Computed values

r2SCAN run on RhMg3 [P6_3/mmc] finished: Rh-4d N(E_F) per eV per Rh atom = 0.31
r2SCAN run on TiMnP [P-62m] finished: Ti-3d N(E_F) per eV per Ti atom = 0.61, Mn-3d N(E_F) per eV per Mn atom = 0.69, P-3p N(E_F) per eV per P atom = 0.067
r2SCAN run on SnPd2La [Pnma] finished: La-5d N(E_F) per eV per La atom = 0.44, La-4f N(E_F) per eV per La atom = 0.040, Pd-4d N(E_F) per eV per Pd atom = 0.13, Sn-5s N(E_F) per eV per Sn atom = 0.015, Sn-5p N(E_F) per eV per Sn atom = 0.33
r2SCAN run on Rh4RaO8 [R-3m] finished: Ra-6d N(E_F) per eV per Ra atom = 0.036, Rh-4d N(E_F) per eV per Rh atom = 0.96, O-2p N(E_F) per eV per O atom = 0.30
r2SCAN run on CaTi2Bi2O [P4/mmm] finished: Ca-3d N(E_F) per eV per Ca atom = 0.091, Ti-3d N(E_F) per eV per Ti atom = 0.39, Bi-6s N(E_F) per eV per Bi atom = 0.008, Bi-6p N(E_F) per eV per Bi atom = 0.24, O-2p N(E_F) per eV per O atom = 0.026
r2SCAN run on Ba2Mg4ZnIn3 [P-4m2] finished: Ba-5d N(E_F) per eV per Ba atom = 1.05, Zn-3d N(E_F) per eV per Zn atom = 0.005, In-5s N(E_F) per eV per In atom = 0.033, In-5p N(E_F) per eV per In atom = 0.92
r2SCAN run on YB6 [Pm-3m] finished: Y-4d N(E_F) per eV per Y atom = 0.40, B-2p N(E_F) per eV per B atom = 0.060
r2SCAN run on PtCa3Si3 [C2/m] finished: Ca-3d N(E_F) per eV per Ca atom = 0.22, Pt-5d N(E_F) per eV per Pt atom = 0.25, Si-3p N(E_F) per eV per Si atom = 0.28
r2SCAN+rVV10 run on ZnCu2GeTe3S [Cm] finished: Cu-3d N(E_F) per eV per Cu atom = 0.013, Zn-3d N(E_F) per eV per Zn atom = 0.001, Ge-4s N(E_F) per eV per Ge atom = 0.006, Ge-4p N(E_F) per eV per Ge atom = 0.001, Te-5s N(E_F) per eV per Te atom = 0.00, Te-5p N(E_F) per eV per Te atom = 0.019
r2SCAN run on Au9Ca3Si2 [Pnnm] finished: Ca-3d N(E_F) per eV per Ca atom = 0.33, Au-5d N(E_F) per eV per Au atom = 0.081, Si-3p N(E_F) per eV per Si atom = 0.47
r2SCAN run on Zn2Ag5Ba5 [C2/m] finished: Ba-5d N(E_F) per eV per Ba atom = 1.05, Ag-4d N(E_F) per eV per Ag atom = 0.030, Zn-3d N(E_F) per eV per Zn atom = 0.005
r2SCAN run on Zn7AuY2 [P-4m2] finished: Y-4d N(E_F) per eV per Y atom = 1.26, Au-5d N(E_F) per eV per Au atom = 0.087, Zn-3d N(E_F) per eV per Zn atom = 0.011
r2SCAN run on AlGa3Sc2 [Fmmm] finished: Sc-3d N(E_F) per eV per Sc atom = 0.66, Ga-4s N(E_F) per eV per Ga atom = 0.029, Ga-4p N(E_F) per eV per Ga atom = 0.16, Al-3p N(E_F) per eV per Al atom = 0.18
r2SCAN run on Ir4Ru3Fe [C2/m] finished: Fe-3d N(E_F) per eV per Fe atom = 0.64, Ru-4d N(E_F) per eV per Ru atom = 1.06, Ir-5d N(E_F) per eV per Ir atom = 0.69
r2SCAN run on AgRh4Hf3 [R-3m] finished: Hf-5d N(E_F) per eV per Hf atom = 0.53, Rh-4d N(E_F) per eV per Rh atom = 0.56, Ag-4d N(E_F) per eV per Ag atom = 0.054
r2SCAN run on Ba2Pd5B4 [C2/m] finished: Ba-5d N(E_F) per eV per Ba atom = 0.22, Pd-4d N(E_F) per eV per Pd atom = 0.25, B-2p N(E_F) per eV per B atom = 0.32